Sc2TiSiO7 (Cm), (010) surface, 4.3 Å film | PBEsol | conduction band minimum below the vacuum level 2.08 eV
beta-Si3N4, (0001)-oriented surface, 7.3 Å film | HSE06@PBE | conduction band minimum below the vacuum level 3.41 eV [measured: Si3N4 (amorphous): electron affinity = 2.1 eV]
low quartz (SiO2), (0001)-oriented surface, 7.3 Å film | PBEsol | conduction band minimum below the vacuum level 4.87 eV [measured: SiO2 (amorphous): electron affinity = 0.9 eV (298 K)]
GeSSe, freestanding sheet | RPBE+D3 (remark: doubtful) | conduction band minimum below the vacuum level 5.40 eV
CdHgBeTe3 (P3m1), (11-20)-oriented surface, 4.5 Å film | PBE | conduction band minimum below the vacuum level 3.52 eV
TlPbI3 (Cmcm), (110) surface, 4.4 Å film | HSE03 | conduction band minimum below the vacuum level 4.35 eV
monoclinic HfO2 (P21/c), (001) surface, 10.6 Å film | r²SCAN | conduction band minimum below the vacuum level 2.77 eV [measured: HfO2 (phase not stated): electron affinity = 2.5 eV]
wurtzite CdS (P6_3mc), (11-20)-oriented surface, 8.4 Å film | HSE06@PBE | conduction band minimum below the vacuum level 4.11 eV [measured: CdS (P63mc): electron affinity = 4.5 eV (n-type)]
SnGeSi (Imm2), (100)-oriented surface, 4.1 Å film, hydrogen-capped | PBEsol | conduction band minimum below the vacuum level 3.56 eV
α-MgCl2, freestanding sheet, 2 layers | PBE+D3(BJ) | conduction band minimum below the vacuum level 2.25 eV
Sn2CGe (R3m), (11-20)-oriented surface, 3.9 Å film | LDA | conduction band minimum below the vacuum level 4.17 eV
InAlN2 (P3m1), (11-20) surface, 5.0 Å film | PBE | conduction band minimum below the vacuum level 4.21 eV
ZnSn2O5 (Cmcm), (001) surface, 10.3 Å film | revTPSS | conduction band minimum below the vacuum level 5.60 eV
CdHgSTe (R3m), (11-20) surface, 4.5 Å film | r²SCAN | conduction band minimum below the vacuum level 3.82 eV
GeBiSbTe4, sheet | SCAN (remark: doubtful) | conduction band minimum below the vacuum level 4.22 eV
GeCrTe3, freestanding sheet | HSE06 | conduction band minimum below the vacuum level 4.19 eV